Compound	Space group	Case	Theory	Result	experiment
orthorhombic Co-Ni-Cu compound CoNiCu2	Pmm2, orthorhombic	+1% uniaxial strain parallel to [100]	DFT-PBE	lattice parameter along the a axis 2.539 Å; cell length b 3.527 Å; c-axis length 10.18 Å; mass per unit volume 8.909 g/cm³; avg. NN distance rNN 2.486 Å; shortest bond length from Cu to its first coordination sphere 2.506 Å	-
Ru2IrNiSi8	R3m	-	DFT-PBE	lattice parameter along the a axis 3.887 Å; c-axis length 40.87 Å; mass per unit volume 6.312 g/cm³; avg. NN distance rNN 2.412 Å; shortest bond length from Ir to its first coordination sphere 2.414 Å; longest center-to-vertex distance in the Ir coordination polyhedron 2.539 Å	-
monoclinic ordered Zr0.25Ti0.75Si	Pm, monoclinic	+1% (100) biaxial strain	DFT-PBEsol	lattice parameter along the a axis 8.264 Å; cell length b 3.700 Å; c-axis length 8.398 Å; mass per unit volume 4.654 g/cm³; avg. NN distance rNN 2.509 Å; shortest bond length from Si to its first coordination sphere 2.404 Å	-
hexagonal InVP2I2	P-6m2, hexagonal	+0.5% (0001) biaxial strain	PBE+D3(BJ)	lattice parameter along the a axis 3.783 Å; c-axis length 12.28 Å; mass per unit volume 5.253 g/cm³; avg. NN distance rNN 2.673 Å; shortest bond length from V to its first coordination sphere 2.444 Å; longest center-to-vertex distance in the V coordination polyhedron 2.444 Å	-
rhombohedral zinc gallium aluminum oxide (Zn3GaAlO6)	R3m, rhombohedral	-	DFT-PBEsol	lattice parameter along the a axis 3.156 Å; c-axis length 41.57 Å; mass per unit volume 5.402 g/cm³; avg. NN distance rNN 1.941 Å; shortest bond length from O to its first coordination sphere 1.822 Å; longest center-to-vertex distance in the O coordination polyhedron 2.032 Å	-
orthorhombic Ge3C2	Imm2, orthorhombic	-	rev-vdW-DF2	lattice parameter along the a axis 2.986 Å; cell length b 3.000 Å; c-axis length 31.50 Å; mass per unit volume 5.694 g/cm³; avg. NN distance rNN 2.085 Å; shortest bond length from C to its first coordination sphere 1.720 Å	-
hexagonal titanium rhenium sulfide (TiReS4)	P-6m2, hexagonal	external pressure of 4 GPa	rev-vdW-DF2	lattice parameter along the a axis 3.248 Å; c-axis length 10.85 Å; mass per unit volume 6.072 g/cm³; avg. NN distance rNN 2.400 Å; shortest bond length from Ti to its first coordination sphere 2.405 Å; longest center-to-vertex distance in the Ti coordination polyhedron 2.405 Å	-
orthorhombic Lu-Co-Sn compound Lu6Co2Sn	Immm, orthorhombic	-	DFT-PBE	lattice parameter along the a axis 9.192 Å; cell length b 9.402 Å; c-axis length 9.734 Å	-
orthorhombic ordered Ba2Mg0.5Zn0.5As2	I222, orthorhombic	-1.5% (001) biaxial strain	DFT-PBE	lattice parameter along the a axis 6.576 Å; cell length b 6.961 Å; c-axis length 13.73 Å; mass per unit volume 4.959 g/cm³; avg. NN distance rNN 2.912 Å; shortest bond length from As to its first coordination sphere 2.629 Å	-
monoclinic copper cadmium tin oxide (Cu2CdSnO4)	C2/m, monoclinic	-2% (001) biaxial strain	DFT-PBEsol	lattice parameter along the a axis 11.53 Å; cell length b 3.193 Å; c-axis length 5.991 Å; mass per unit volume 6.413 g/cm³; avg. NN distance rNN 1.897 Å; shortest bond length from O to its first coordination sphere 1.811 Å	-
Rh2S3	R-3c	at 6 GPa	DFT-PBE	lattice parameter along the a axis 5.943 Å; c-axis length 15.57 Å; mass per unit volume 6.316 g/cm³; avg. NN distance rNN 2.325 Å; shortest bond length from S to its first coordination sphere 2.325 Å; longest center-to-vertex distance in the S coordination polyhedron 2.377 Å	Rh2S3 (orthorhombic, Pbcn) at ambient pressure: density 6.4 g/cm³
monoclinic ordered In0.5Ga0.5AlO3	Cm, monoclinic	-	DFT (LDA)	lattice parameter along the a axis 11.36 Å; cell length b 2.985 Å; c-axis length 6.178 Å; mass per unit volume 5.497 g/cm³; avg. NN distance rNN 1.869 Å; β (conventional cell) 105.2 deg	-
orthorhombic molybdenum ruthenium nitride (MoRuN2)	Cmc21, orthorhombic	+1% (001) biaxial strain	DFT-PBE	lattice parameter along the a axis 5.746 Å; cell length b 9.853 Å; c-axis length 5.740 Å; mass per unit volume 9.199 g/cm³; avg. NN distance rNN 2.063 Å; shortest bond length from Mo to its first coordination sphere 2.062 Å	-
ordered W0.5Mo0.5O3	-	isolated sheet	DFT-PBE	lattice parameter along the a axis 3.724 Å; cell length b 3.851 Å; avg. NN distance rNN 1.786 Å; thickness d from the bottommost to the topmost atom 6.440 Å; shortest bond length from W to its first coordination sphere 1.706 Å; longest center-to-vertex distance in the W coordination polyhedron 2.041 Å	-
Ta3Ru8Al	R3m	-	DFT-PBEsol	lattice parameter along the a axis 5.037 Å; c-axis length 24.58 Å; mass per unit volume 12.71 g/cm³; avg. NN distance rNN 2.640 Å	-
hexagonal gold copper aluminum oxide (AuCuAl2O4)	P-6m2, hexagonal	external pressure of 9 GPa	DFT-PBEsol	lattice parameter along the a axis 2.825 Å; c-axis length 11.63 Å; mass per unit volume 7.818 g/cm³; avg. NN distance rNN 1.890 Å; mean bond length between the Al site and its 6 nearest neighbours 1.889 Å	-